{"formula": "rutile-type magnesium dihydride", "xc": "PET-MAD-S 1.6+D3(BJ) (machine-learned potential)", "formation enthalpy [eV atom⁻¹]": -0.25, "observed": "formation enthalpy = -75.3 kJ/mol (rutile)"}
{"formula": "Zn₆Te₅Se", "sg": "P31m, no. 157", "case": "neutral vacancy on the tellurium sublattice (site 1 of 2), 36-atom cell", "xc": "r2SCAN", "mean outward relaxation of the nearest neighbours around the defect [Å]": -0.337, "maximum change in position of a host atom [Å]": 0.760}
{"formula": "NiAs2O6", "sg": "P-31m", "case": "(11-20) surface, 9.7 Å film", "xc": "PBE", "average nearest-neighbor distance [Å]": 1.832, "geometric slab thickness excluding atomic radii [Å]": 9.369, "shortest interatomic contact [Å]": 1.740}
{"formula": "CaF2-type nickel disilicide", "case": "neutral nickel-on-silicon antisite, 24-atom cell", "xc": "rSCAN", "density of states within about 0.4 eV of the Fermi energy [states/eV per atom]": 0.272}
{"formula": "TaMoS2Se2", "sg": "P-6m2", "case": "Nb substituting for Ta, 1 in 4", "xc": "LDA", "remark": "doubtful: the cells may differ in a second way, such as a distortion that only some of them made, so their differences needn't come from the stated change", "density of states within about 0.4 eV of the Fermi energy [states/eV per atom]": 0.455}
{"formula": "(110) half-Heusler ZrPdSn surface", "case": "8.9 Å film", "xc": "PBE", "workfunction [eV]": 3.89}
{"formula": "orthorhombic tridymite (silicon(IV) oxide)", "sg": "C222₁, no. 20", "xc": "MACE-MPA-0 (machine-learned potential)", "formation enthalpy [eV atom⁻¹]": -2.98, "observed": "SiO2 (α-tridymite): formation enthalpy = -3.1406 eV/atom (298 K)"}
{"formula": "face-centered cubic copper", "xc": "RPBE", "remark": "doubtful", "density of states within about 0.4 eV of the Fermi energy [states/eV per atom]": 0.284}